formula, symmetry, method, remark, net moment [μB per atom]
FeO (ferrous oxide), I-4m2, r²SCAN+U, -, 0.00
MgHg2Se2S, Cmc21, r²SCAN+rVV10, -, 0.00
GeAs2 (germanium diarsenide), Pbam, r²SCAN+D4, -, 0.00
CaCTeO5, Pbca, r²SCAN+rVV10, -, 0.00
Pr2CuGa3, P3m1, r2SCAN meta-GGA, 4f moments left out, 0.00
MgGeI2Br2, R-3m, HSE06+D3, -, 0.00
Ba3Bi2RuO9, P-1, r2SCAN meta-GGA, -, 0.00
KCuZnTe2, I-4m2, r²SCAN+rVV10, -, 0.00
cubic pyrochlore cadmium pyroniobate, -, r2SCAN meta-GGA, -, 0.00
TiTaNb, Fmm2, r2SCAN meta-GGA, -, 0.00
NH4SnI3, Pnma, r²SCAN+rVV10, -, 0.00
LaBiOSe2, P4/nmm, r²SCAN+D4, -, 0.00
FePS, P21/c, r2SCAN meta-GGA, -, 0.00
Ag6SiO4(SeO4), I41/amd, r2SCAN meta-GGA, -, 0.00
AgHgO2, C2/m, r2SCAN meta-GGA, -, 0.00
Bi3Sb, R3m, r²SCAN+rVV10, -, 0.00
Zn2InPN4, Pmn21, r2SCAN meta-GGA, -, 0.00
Ho2CF2, P-3m1, r²SCAN+rVV10, 4f moments left out, 0.00
Cu4Al7SiO16, P2/m, r²SCAN+U, the magnetic order is undecided, 0.11
Hf2Co2Zn, P4/mbm, r2SCAN meta-GGA, -, 0.00
Hf4PdCu, P4/mmm, r2SCAN meta-GGA, -, 0.00
Li16Tl15Zn16AuS32, P1, r2SCAN meta-GGA, -, 0.00
BaZn2Al5, Immm, r2SCAN meta-GGA, -, 0.00
foordite (tin niobate), -, HSEsol, -, 0.00
NaTmTe2, R-3m, r²SCAN+rVV10, 4f moments left out, 0.00
SrRh3Zn2, P6/mmm, r²SCAN+rVV10, -, 0.00
La2Sn2O7, Fd-3m, r2SCAN meta-GGA, -, 0.00
BaNi2Cu3, P6/mmm, r2SCAN meta-GGA, -, 0.00
Y2GaAs, Cmcm, r2SCAN meta-GGA, -, 0.00
BaCa7Sn16O40, Fmm2, HSE06 hybrid DFT, -, 0.00
LaCrO3 (lanthanum chromium oxide), R-3c, r2SCAN meta-GGA, -, 0.00
Sr2CoRu3Si4, P-4m2, r2SCAN meta-GGA, -, 0.00